DFT results

GW (G0W0@PBE) run on perovskite ZnKF₃ [Pm3̄m], -2.25% [001] uniaxial strain finished: calculated VBM–CBM gap = 7.27 eV
mBJ run on HgCdMg₄O₆ [P2/m] finished: calculated VBM–CBM gap = 2.50 eV